First-principles data

[HSE12] ordered Al0.75Ga0.25O in P1, -1.2% uniaxial strain parallel to [001]: calculated direct gap Eg,dir = 4.060 eV
[HSE06 hybrid DFT] Zr2CO in R3m: density of states within about 0.2 eV of the Fermi energy = 0.106 states/eV per atom
[Hartree-Fock] ordered In0.5Ga0.5P0.25As0.75 in R3m, (10-10)-plane biaxial strain: +2%: cell volume per atom = 26.7 Å^3/atom
[mTASK] CsTlO2 in R-3m, under biaxial strain of -2.25% in the (0001) plane, other dimensions fixed: calculated direct gap Eg,dir = 2.286 eV
[r2SCAN meta-GGA] VCu in Cmmm: cell volume per atom = 12.5 Å^3/atom
[SOGGA] CsHF in C2/m, at 3 GPa (remark: without LO-TO splitting): maximum zone-center phonon frequency (no LO-TO splitting) = 3847 cm^-1
[r2SCAN meta-GGA] Ba5AsP7 in Cm, on the lattice of Ca5AsP7 (remark: without LO-TO splitting): maximum zone-center phonon frequency (no LO-TO splitting) = 556 cm^-1
[SevenNet-l3i5+D3(BJ) (machine-learned potential)] Cu2InAlSe4 in I-4, +1.5% biaxial strain in the (001) plane, other dimensions held (remark: without LO-TO splitting): maximum zone-center phonon frequency (no LO-TO splitting) = 333 cm^-1
[DFT (PBEsol)] Al2BPAs2 in P3m1: hole effective mass mh* harmonically averaged over directions = 0.236 m0, isotropic shear modulus μ (Hill approximation) = 45.99 GPa, VRH-averaged elastic modulus E = 117.0 GPa, elastic stiffness constant C11 = 138.5 GPa, elastic stiffness constant C12 = 51.14 GPa
[r2SCAN meta-GGA] ordered Sc0.5In0.25Al0.25N in R3m: me* = 0.48 m0
[HSE06 hybrid DFT] MgNb2B6 in P6/mmm (remark: doubtful: it includes the strain energy of another functional's geometry): E_f = -0.66 eV per atom
[DFT (PBEsol)] BaMg2AgIn in I4mm: E_f = -0.26 eV per atom
[HSE06 hybrid DFT] Hf2MoAg in P4/mmm (remark: without LO-TO splitting): maximum zone-center phonon frequency (no LO-TO splitting) = 209 cm^-1
[PET-OMAD-S (machine-learned potential)] GaAl2P3 in Imm2, at 2 GPa: cell volume per atom = 19.9 Å^3/atom
[HSE06+D3] ordered Si0.5Ge0.5Cl2 in Pmn21, (100)-plane biaxial strain: +1% (remark: without LO-TO splitting): maximum zone-center phonon frequency (no LO-TO splitting) = 613 cm^-1
[DFT-LDA] Pb2SnSTe2 in P3m1, at 1.5 GPa: frequency of the lowest Γ-point optical mode (negative values denote imaginary frequencies) = 29.95 cm^-1
[revM06] ZnHg3Te4 in R3m, on the lattice of CdHg3Te4: calculated band gap = 1.38 eV
[r2SCAN meta-GGA] MgSn4Se5 in R-3m, (0001)-plane biaxial strain: -0.5%: a-axis lattice constant = 4.164 angstrom, unit cell dimension c = 51.84 angstrom, mass per unit volume = 5.721 g/cm3, mean nearest-neighbor separation = 2.936 angstrom, minimum distance from Sn to its nearest neighbors = 2.985 angstrom, longest Sn–neighbour distance in the first coordination sphere = 3.030 angstrom
[PET-OMat-S+D3(BJ) (machine-learned potential)] KBaAs in F-43m: frequency of the lowest Γ-point optical mode (negative values denote imaginary frequencies) = 106.0 cm^-1, average κL at room temperature = 2.744 W m-1 K-1, orientation-averaged phonon thermal conductivity at room temperature for isotopically pure material = 2.750 W m-1 K-1
[MACE-MPA-0+D3(BJ) (machine-learned potential)] Li3TaSSe3 in R3m: cell volume per atom = 28.4 Å^3/atom
[DFT (PBEsol)] SnSi6C in P3m1 (remark: without LO-TO splitting): maximum zone-center phonon frequency (no LO-TO splitting) = 580 cm^-1
[r2SCAN+SOC] Zr2In2N in R-3m: density of states within about 0.2 eV of the Fermi energy = 0.446 states/eV per atom
[Stillinger-Weber (force field)] Cd3S2Te in Imm2: cell volume per atom = 27.6 Å^3/atom
[revTPSS] Zr2CS MAX phase in P63/mmc, +3% biaxial strain in the (10-10) plane, other dimensions held: density of states within about 0.2 eV of the Fermi energy = 0.221 states/eV per atom
[DFT (PBEsol)] Rb2PbSe2O8 in R-3m, same cell size and shape as K2PbSe2O8: frequency of the lowest Γ-point optical mode (negative values denote imaginary frequencies) = -30.55 cm^-1, one-third of the trace of the high-frequency dielectric tensor = 3.445, long-wavelength index of refraction (isotropic average) = 1.856, birefringence (ne − no) = -0.096
[DFT (PBEsol)] Ag2GaBSe2S2 in C2: calculated band gap = 1.14 eV
[PBEsol+SOC] CaFe2Si2 in Fmmm: net spin moment = 0.56 Bohr magnetons per atom
[HSE06 hybrid DFT] TaVIr2O8 in Immm: cell volume per atom = 10.7 Å^3/atom
[DFT (PBEsol)] FeCo5 in P-62m: mass per unit volume = 9.234 g/cm3, mean nearest-neighbor separation = 2.452 angstrom, a-axis lattice constant = 4.260 angstrom, unit cell dimension c = 4.010 angstrom, Co–neighbour distance averaged over the 12 closest atoms = 2.458 angstrom, Fe–neighbour distance averaged over the 12 closest atoms = 2.462 angstrom
[MACE-MPA-0 (machine-learned potential)] Ca2PdSn3 in Cm: frequency of the lowest Γ-point optical mode (negative values denote imaginary frequencies) = 51.94 cm^-1
[rMS-RPBEl] Be5Ti in P6/mmm: E_f = -0.19 eV per atom
[PET-OMAD-S (machine-learned potential)] Ge13C in I-4m2, (001)-plane biaxial strain: -1% (remark: without LO-TO splitting): maximum zone-center phonon frequency (no LO-TO splitting) = 488 cm^-1